HSE06//r2SCAN+rVV10 gives the removal of one surface atom as SrF2(g) on tetragonal SrTiO3(001) surface with SrO termination, bare to begin with, plus 5.0 adsorbed HF per nm² (periodic surface cell, 1.21 nm² in area) (remark: not checked against measurements; a rebuilt layer, which a real surface needn't reach; an upper bound) a lowest-energy removal cost among the sites examined, any ligands taken off the surface of 3.80 eV.
HSE06 ΔSCF on r2SCAN geometries gives a pair made of calcium at the hafnium position and a hydrogen interstitial in monoclinic HfO2 (charge -1, atom: O with 1 H at 0.99 Å, 2 Hf at 2.09 to 2.22 Å and 1 Ca at 2.30 Å, 1.0 Å from the defect) (remark: such values missed their lab check) an oxygen 1s core-electron binding energy minus its value at the same site in the defect-free lattice of 1.39 eV and an O 1s core-level binding energy shift relative to the average over O sites in the perfect crystal of 1.13 eV.
PBEsol ΔSCF on HSE06 geometries gives an O atom (bonded to 1 C at 1.45 Å and 1 Si at 1.63 Å with an angle of 118°; 2.6 Å from the defect's centre; 1.0 Å into the amorphous SiO2 from the interface) at a Si dangling bond (backed by three C) (charge -1; 0.2 Å into the 4H-SiC from the interface) in a stack of SiO2 on (1-100) 4H-SiC (remark: atoms' shifts narrowly missed their lab check; one small model of the interface) a ΔBE(O 1s) vs. the interior mean of defect-free amorphous SiO2 of -1.56 eV, an initial-state term of the O 1s XPS chemical shift, measured from the mean peak position within the amorphous SiO2 layer of the model without the defect of -0.46 eV and a final-state contribution to the O 1s core-level shift relative to the mean line inside defect-free amorphous SiO2 of -1.10 eV.
r2SCAN+rVV10 gives the reaction As4(g) → As4* (adsorption of a growth species) on clean GaAs(001)-c(4×4)α (1.28 nm² cell) (remark: not checked against measurements) an adsorption energy E_ads (negative if bound) of -1.03 eV.
DFT (r2SCAN) predicts that tetragonal ZrO2:Si,Ce (P42/nmc, 3.12% Si and 3.12% Ce relative to all cations) (fully relaxed, single Zr30SiCeO64 SQS) (remark: the same calculation in r2SCAN+rVV10 missed its lab check) has a relative energy with respect to the ferroelectric Pca2_1 phase of -24.6 meV per formula unit.
G0W0@ωB97X-D3(BJ)//ωB97X-D3(BJ) gives gaseous NiCl2(NCMe) (name: (acetonitrile)dichloronickel) (remark: not checked against measurements) a BE of occupied level 31 (levels counted from the highest, degeneracies grouped) of 26.5 eV and a BE of occupied level 32 (levels counted from the highest, degeneracies grouped) of 30.6 eV.
DD-r2SCAN predicts that Se on Si's site next to Te on Si's site in diamond cubic Si in Fd-3m (in its lowest form at each charge) has a lowest diagonal component of the elastic dipole tensor in its principal axes, for charge state +2 and a Fermi level at the valence band edge (positive if it swells the crystal) of 7.8 eV, an elastic dipole P_mid (intermediate eigenvalue, positive for outward expansion of the crystal), charge +2, EF = VBM of 7.8 eV and a P_max(q = +2, EF = E_VBM), largest eigenvalue of the elastic dipole tensor (positive = expansion) of 18.9 eV.
HSE06 on r2SCAN geometries predicts that an O vacancy holding one H (charge 0; as H on metal; the missing O was bonded to 1 In and 2 Zn; nearest metals Zn at 1.6 Å, In at 2.1 Å, Zn at 2.3 Å, In at 2.9 Å and Zn at 3.4 Å) in amorphous In-Zn oxide (In:Zn = 1:1) (remark: not checked against measurements; a learned potential made the glass; this form is never the stable one in HSE06) has an overall ESR hyperfine broadening from In, Ga and H nuclei (standard deviation σ) of 301.8 mT, a standard deviation of the complete electron paramagnetic resonance line shape from hyperfine coupling to all indium, gallium and hydrogen nuclei but the single largest contributor of 22.2 mT and a spin-density participation ratio normalised to a cell of about 160 atoms of 0.045.
DD-r2SCAN predicts that fluorine at the oxygen position in wurtzite BeO in P6_3mc (M_tot = 1 μ_B at q = 0, M_tot = 0 μ_B at q = -1) (remark: one charge is never the lowest (negative U); such values missed their lab check) has a FWHM at 0 K of the luminescence from hole capture by a centre of charge -1 of 0.90 eV.
rev-vdW-DF2//r2SCAN+rVV10 gives the etch step CF4(g) → CF3 (on 1 Pt) + F (on 1 Pt) (CF4 breaking its C-F bond) on bare Pt(111) (1.07 nm² cell) (remark: not checked against measurements; its electronic state is in doubt) an adsorption energy before reaction (negative if bound) of -0.15 eV and a ΔE_rxn (separated reactants → product) of 0.37 eV.
hybrid DFT (HSE06) predicts that Ni on Al's site in alpha-Al2O3 in R-3c (charge -2, spin 1/2, about C1 symmetry, nucleus: O with 3 Al at 1.79 to 1.90 Å and 1 Ni at 2.24 Å, 2.24 Å from the atom with the most spin) has an oxygen-17 hyperfine interaction tensor eigenvalue closest to zero of -21.5 MHz, an intermediate-magnitude principal value of the ¹⁷O hyperfine tensor of -21.6 MHz, an oxygen-17 hyperfine interaction tensor eigenvalue farthest from zero of -34.1 MHz and a core spin-polarisation contribution to A_iso(¹⁷O) of 2.44 MHz.
r2SCAN on HSE06 geometries predicts that C on O's site next to Ti on Hf's site in HfZrO4 in Pc (polar orthorhombic phase, Hf and Zr in alternate (001) planes, charge -1, spin 1/2, on the O site with 2 Hf and 1 Zr at a mean 2.11 Å, about C1 symmetry) (remark: this charge is never the stable one) has a net unpaired spin on all carbon atoms combined of 0.67 electrons, a net unpaired spin on all hafnium atoms combined of 0.01 electrons, a net unpaired spin on all oxygen atoms combined of 0.21 electrons, a net unpaired spin on all titanium atoms combined of 0.09 electrons and a net unpaired spin on all zirconium atoms combined of 0.02 electrons.
optB86b-vdW on r2SCAN geometries predicts that rhenium diffusion by exchange with a vacancy in WSi2 in I4/mmm (replacing tungsten, with a tungsten-site vacancy as its partner) (remark: not checked against measurements; a structure wasn't relaxed in its final electronic state; an upper bound; activation energies built on it missed their lab check) has a migration barrier within the (001) plane of 6.60 eV, an upper bound on the migration barrier for three-dimensional diffusion of 9.26 eV and an energy of the highest solute–vacancy exchange transition state above the lowest-energy solute–vacancy pair of 6.22 eV.
r2SCAN+rVV10 gives initially clean Mo(100) after adsorption of 2.5 Br atoms per nm² (periodic surface cell, 0.79 nm² in area) (remark: from a provisional projection; r2SCAN+rVV10's magnetism here may be an artefact) an initial mean ICOHP of intact Mo–Mo backbonds, surface Mo later bonded to 1 added Br of -2.18 eV and a mean ICOHP of the intact Mo–Mo back bonds after modification, for surface Mo bonded to 1 added Br of -1.91 eV.
PBEsol ΔSCF on r2SCAN+rVV10 geometries gives a Br atom (bonded to Ti; one of 4 alike) of intact adsorbed TiBr4 on α-cristobalite SiO2(101) with 2.4 OSiMe3 and 2.4 OH per nm² (coverage 0.61 per nm²) (remark: its lab check passed, but had no case like this; one of several forms of this termination) a binding energy Eb of the bromine 3d5/2 level with respect to the vacuum level of the surface without adsorbates (calibrated to one measured line) of 74.10 eV.
r2SCAN+rVV10 with PBEsol's Born charges and ε∞ predicts that a periodic anatase TiO2/HfO2 (100) heterostructure (3 and 1 cation planes in turn, stress-free, space group P21/m, the ideal anatase cell's axes, single domain at 0 K and fixed strain) (remark: this method missed its lab check) has a lowest principal static dielectric constant of 23.9, a principal static dielectric constant ε2 (ε1 ≤ ε2 ≤ ε3) of 67.8 and a largest principal static dielectric constant of 85.1.
r2SCAN molecular dynamics predicts that one impact of a neutral 25 eV Ar atom on bare Al(100) (incident along the normal, aimed at a point 0.1 Å from the highest Al atom, on a line that passes 0.10 Å from Al at the top and 1.90 Å from Al 2.1 Å below the top, slab at 0 K, depths below the host's highest atom, negative above it) (remark: one trajectory, not a mean) has a kinetic energy of the substrate at t = 63.2 fs of 17.14 eV, a kinetic energy of the substrate at t = 105.3 fs of 6.37 eV, a kinetic energy of the substrate at t = 147.7 fs of 4.75 eV, a kinetic energy of the substrate at t = 190.6 fs of 5.02 eV, a kinetic energy of the substrate at t = 245.1 fs of 3.34 eV and a kinetic energy of the substrate at t = 268.5 fs of 3.70 eV.
DFT (r2SCAN) gives a free-standing 1.67 nm thick (100) film of PtAl2 in Fm-3m (11 atomic layers, both faces Al-terminated, 300 K, current along [011]) (remark: not checked against measurements) a ballistic-limit G/W of 16.3 G₀/nm, a Sharvin conductance per unit area of 0.754 ×10¹⁵ S/m², a specific ballistic conductance (G/A) divided by its bulk value of 0.847 and a CRTA conductivity divided by the bulk value at identical τ of 0.784.
PBEsol on r2SCAN+rVV10 geometries gives an unsupported (101) nanosheet comprising 6 cationic layers of t-HfO2 (P42/nmc) (indexed on a 3.6 × 3.6 × 5.2 Å cell, with 2 H2O taken up on each face, doped with 1 Ti for Hf per 45 Å² cell, dopants in the outermost cation layer at the face with the lower vacuum level before doping) (remark: not checked against measurements; includes the doped film's leaving its phase; sensitive to the arrangement of H) a dopant-induced change in the vacuum energy difference across the slab (surface with higher E_vac before doping minus the opposite surface) of 1.51 eV.
transition-state theory on r2SCAN+rVV10 gives the reaction Si-OH + HBr → Si-Br + H2O of one molecule with one Si-OH bond in amorphous SiO2 with one OH group to six Si (modelled as Si36O75H6) (at one 1.62 Å bond picked for a low transition state, with the attacked Si bonded to 4 O, and the leaving O to 1 H and 1 Si at an angle of 124° to the bond) (remark: not checked against measurements; the glass is a bond-switching model; no tunnelling or back reaction) a pre-exponential factor including the ZPE term at 900 °C (log10 of the value in s⁻¹) of 11.1.
rev-vdW-DF2 predicts that the surface dissociation step CH3F* + * → CH3* + F* on Al/Ru-terminated RuAl(110) (remark: this method missed its lab check; the saddle is mainly another motion than the bond's breaking; further bonds break past the saddle) has an activation barrier relative to the adsorbed reactant of 0.51 eV and a transition-state energy referenced to the vapour-phase reactant of 0.24 eV.
PW6B95-D3(BJ)//ωB97X-D3(BJ) gives gaseous RuH(CH3O)Cl2(CO)2 a singlet–triplet splitting E(T) − E(S) of 25.5 kJ/mol.
DFT (r2SCAN) predicts that interstitial Mg in MoN in Pnma has a net Bader charge of magnesium of 1.61 e, an atomic magnetic moment of magnesium of 0 Bohr magnetons, a relaxation volume of 15.5 Å^3, a closest Mg-N contact of 1.87 Å and a closest Mg-Mo contact of 2.29 Å.
rev-vdW-DF2//r2SCAN+rVV10 predicts that ClF3 on an initially clean (110) surface of In0.5Ga0.5As (coverage 0.69 per nm², reacted: split into Cl (on As and In), F (on Ga), F (on In) and F (on Ga and In), 3 Cl-F bonds opened) (remark: the same calculation in r2SCAN+rVV10 missed its lab check; the alloy is an ordered stand-in; other products may be lower) has an adsorption energy of the reacted state relative to the gas-phase molecule (negative if exothermic) of -8.18 eV.
PBEsol ΔSCF on r2SCAN+rVV10 geometries predicts that a surface Co atom (bonded to 9 Co, and to C of the adsorbate; 0.1 Å above the adsorbate-free surface's top heavy atom; one of 3 alike) beside the adsorbed product of the step NMe2* → NMe* + CH3* (earlier: NMe2 is adsorbed alone) on uncovered (0001) face of cobalt (adsorbed at an areal density of 1.19/nm²) (remark: its lab check passed, but had no case like this; its calibration, in a metal, may not carry over; the product may have lower forms; about the mean of a spin-split line) has a Co 2p3/2 binding energy (referenced to the Fermi level, calibrated to one measured line) of 778.21 eV.
r2SCAN+rVV10 gives the etch step (*Ge)2GeBr2 → the surface without it + GeBr2(g) (GeBr2 leaving; once the site has reacted with 1 HBr) on bromine-terminated germanium (111) with one Ge-Br bond per top-layer atom (simulation box with 1.25 nm² in-plane area) (remark: this method missed its lab check on desorption; includes the relief of any strain from the step before; includes the strain of a crowded layer) a ΔE for the reaction giving separated products of 0.40 eV and a desorption energy E_des of the volatile product of 0.49 eV.
r2SCAN+rVV10 predicts that a surface Ti atom (bonded to 4 O and F, and to I of the adsorbate; 1.7 Å below the adsorbate-free surface's top heavy atom) beside reacted SiH2I2 (split into FH2ISi (with F from the slab, with no bond to the surface) and I (on Ti)) on fluorinated anatase TiO2(101), with 5.2 terminal F and 5.2 bridging F per nm² (adsorbed at an areal density of 0.86/nm²) (remark: other products may be lower) has a shortest Ti–O bond of 1.93 Å, a longest Ti–O bond length of 2.08 Å, a r(Ti-F) of 2.00 Å and a Ti–I bond length to the adsorbate of 2.58 Å.
hybrid DFT (HSE06) predicts that a pair made of nitrogen at the oxygen position and yttrium at the lanthanum position in A-La2O3 (charge 0, spin 1/2, on the O site with 6 La at a mean 2.73 Å, about Cs symmetry, nucleus: N with 1 Y at 2.69 Å, 5 La at 2.71 to 2.87 Å and 2 O at 3.05 Å, part of the defect and with the most spin) has a p-orbital spin population in the atom's PAW sphere of 0.529 electrons.
TASK predicts that oxygen interstitial close to the amorphous Al2O3/amorphous SiO2 interface (depth of 5.5 Å in amorphous SiO2 from interface 1, 2 Si neighbor(s) in charge state +1, 2 Si neighbor(s) in charge state -2) (remark: one site in one model; one charge is only metastable; includes a wider rearrangement of the stack; the defect moves or rebonds away from this site; not converged with the cell's size; its depth differs with its charge; the same calculation in HSE06 missed its lab check) has a (-1/-2) charge transition level above the VBM of amorphous Al2O3 of -0.05 eV.
transition-state theory with Eckart tunneling on r2SCAN-D4//ωB97X-D3(BJ) gives the gas-phase reaction Hf(CH3)2Cp2 + SiCl(OSiH3)3 → Hf(CH3)Cp2Cl + Si(CH3)(OSiH3)3 (second reactant: a molecular model of a chloride; surface modeled: silica) (remark: not checked against measurements; part of the path wasn't followed, so the barrier may be higher) a log10 of the high-pressure-limit rate constant (cm³ molecule⁻¹ s⁻¹) at 100 °C of -33.8, a log10 of the high-pressure-limit rate constant (cm³ molecule⁻¹ s⁻¹) at 200 °C of -30.5, a log10 of the high-pressure-limit rate constant (cm³ molecule⁻¹ s⁻¹) at 300 °C of -28.2 and a log10 of the high-pressure-limit rate constant (cm³ molecule⁻¹ s⁻¹) at 400 °C of -26.6.
r2SCAN+rVV10 predicts that the Co(0001)/w-Al0.75Y0.25N(0001)/Co(0001) junction in short circuit (8 cation layers thick, ordered alloy with zigzag minority-cation chains, hcp Co strained to match the film, single domain, abrupt interfaces) (remark: not checked against measurements) has a zero-field surface-normal polarization of the local structure at mid-thickness (layered hexagonal P6₃/mmc phase taken as P = 0) of 116.0 μC cm⁻², a dielectric displacement at the film centre of 116.8 μC cm⁻², a strain normal to the interface at the film's mid-thickness, taking bulk with the same in-plane lattice as zero of 0.1 % and an average out-of-plane polar displacement of cations relative to anions in the bulk of 0.57 Å.
r2SCAN-D4/SMD//B3LYP-D4 predicts that the solution-phase process H2O + [SiF3(BH3)]⁻ → SiF3(OH) + [BH4]⁻ (solvent: water) (1 M undissociated species in pure water, implicit solvent only) (remark: checked against only a few measurements) has a Gibbs free energy of reaction at 25 °C of -55.2 kJ/mol.